At the PBE0 level, the Ti–Zr complex (Ti_{Hf}–Zr_{Hf}) in polar orthorhombic hafnium(IV) oxide in Pca2_1 (remark: the host may rearrange around Ti_Hf(+2)) shows a complex binding energy (positive if bound) for (Ti_{Hf}–Zr_{Hf})^+2 formed from Ti_{Hf}^+2 + Zr_{Hf}^0 of 0.00 eV.